zinc-blende WN (at 8 GPa) was studied in PBEsol (remark: doubtful: it includes the strain energy of another functional's geometry), where its ΔH relative to the WC structure type equals 464.9 meV/atom.